DFT results

DFT-PBEsol predicts that cubic ZnNaCs2F6 (Fm-3m) (-0.5% biaxial strain in the (111) plane) has a volume of 16 Å³ per atom. r2SCAN+D3(BJ) predicts that trigonal V2W2S5Te3 (P3m1) has a density of states within about 0.4 eV of the Fermi level of 0.209 states/eV per atom, a spin polarisation near the Fermi level of -31.47 % and a largest spin moment on one atom of 0.983 μB. HSE12s gives InGa2 (I4/mmm) (remark: doubtful: the k-mesh, or the interpolation on it, may be too coarse) a volume of 21 Å³ per atom. SevenNet-l3i5 (machine-learned potential) predicts that trigonal NiPt2Fe3 (P3m1) has an elastic constant C44 of 59.11 GPa, a Poisson's ratio (Hill average) of 0.421, a longitudinal speed of sound in a polycrystal of 5.270 km/s, a transverse speed of sound in a polycrystal of 1.951 km/s and an elastic Debye temperature of 276.1 K.